| compound | symmetry | method | remark | excess enthalpy over a mechanical mixture of Pmn21 KLaC2O6 and Pmn21 KLaSi2O6 [meV per atom] |
|---|---|---|---|---|
| CKLaO6Si | Pmn21 | SevenNet-0 (machine-learned potential) | doubtful: the cell and its end members may not have kept one structure | 5.502 |